DFT results

Q: What does optB86b-vdW give for MoWC2 [P-1] (remark: doubtful: it includes the strain energy of another functional's geometry)?
A: The mixing energy relative to WC and MoC in the Cmcm structure is -5.224 meV per atom.